DFT results

According to r2SCAN+rVV10 with HSE06 band edges, the antimony (0001)/niobium pentoxide (110) interface has a Φ_Bn of 1.46 eV.